DFT results

We ran sX-LDA on bismuthinite (Bi2S3) ((100) plane strained biaxially by +1.5%) and found that its computed smallest direct gap is 1.718 eV. Experiment gives Bi2S3 (Pnma) a smallest direct gap of 1.7 eV (electrodeposited film).
We ran GAM on K4IBrCl2F4 [No. 38] and found that its computed smallest direct gap is 2.100 eV.